DFT results

According to r2SCAN, a Ga atom (bonded to 4 O; 3.82 Å from the defect) at interstitial H (charge -1; as a hydroxyl; nearest metals Ga at 2.4 Å, Zn at 2.5 Å, Zn at 2.6 Å, Zn at 2.6 Å and Ga at 2.7 Å) in amorphous Ga-Zn mixed oxide with a molar Ga-to-Zn ratio of 2:1 (remark: such values missed their lab check; a learned potential made the glass; metals trap two of the electrons; includes a lasting rearrangement of the glass) has a C_Q(⁷¹Ga) of -18.1 MHz and an asymmetry η<sub>Q</sub> of the quadrupole coupling tensor of 0.34.
At the LAK on r2SCAN geometries level, a Ga atom (bonded to 4 O; 2.15 Å from the defect) at an O vacancy (charge +2; the missing O was bonded to 2 Ga and 1 Zn; nearest metals Ga at 2.1 Å, Ga at 2.5 Å, Zn at 2.6 Å, Ga at 2.9 Å and Ga at 3.3 Å) in amorphous Ga-Zn mixed oxide with a molar Ga-to-Zn ratio of 5:1 (remark: such values missed their lab check; a learned potential made the glass; includes a lasting rearrangement of the glass) shows a C_Q(⁷¹Ga) of -8.0 MHz.
At the r2SCAN with semicore states level, a Ga atom (bonded to 4 O at 1.82 to 1.89 Å) (the 5th highest in coupling of 5 such) in amorphous In-Ga oxide (In:Ga = 1:5) (defect-free, quenched sample 6) (remark: such values missed their lab check; a learned potential made the glass) shows a C_Q(⁷¹Ga) of -19.5 MHz.